First-principles data

compound, case, method, remark, highest filled level relative to the vacuum (on the atom's side) [eV], lowest empty level relative to the vacuum (on the atom's side) [eV]
one Ta atom on free-standing monolayer GaSe with one Se vacancy in the upper face, "where it lands from above, in a periodic sheet of 63 atoms", r2SCAN+rVV10, -, -5.36, -4.06
single Ca atom on freestanding monolayer h-BN with a single B vacancy whose 3 rim atoms are exchanged for O, "adatom binding site, substrate supercell of 71 atoms", r2SCAN+rVV10, -, -3.02, -1.88
In adatom on a free-standing InSe monolayer containing a single top-layer Se vacancy, "deposited from above, final relaxed position, 63 atoms in the periodic sheet", HSE06+rVV10 on r2SCAN+rVV10 geometries, -, -4.78, -4.11
single Ir atom on suspended 1H-MoS2 monolayer with a 21.8° 5-7 tilt grain boundary having S-S bonds, "adatom binding site, substrate supercell of 120 atoms", r2SCAN+rVV10, "the cell has a second, opposite boundary", -5.50, -5.44
one Cd atom on suspended single-layer 1H-WS2 containing one W vacancy, "adatom binding site, substrate supercell of 80 atoms", r2SCAN+rVV10, -, -5.50, -5.19
lone copper atom on a free-standing one-layer 1H-WSe2 membrane with a small pore of two neighbouring missing Se columns, "adatom binding site, substrate supercell of 77 atoms", HSE06+rVV10 on r2SCAN+rVV10 geometries, -, -5.29, -4.47
"one Cr atom on free-standing monolayer 1H-WS2 with two S vacancies, one in each face and as close as they can be", "where it lands, in a periodic sheet of 79 atoms", HSE06+rVV10 on r2SCAN+rVV10 geometries, -, -5.18, -4.04
one Mo atom on free-standing monolayer 1H-WSe2 with O in place of one Se of the upper face, "where it lands from above, in a periodic sheet of 81 atoms", r2SCAN+rVV10, -, -4.21, -3.77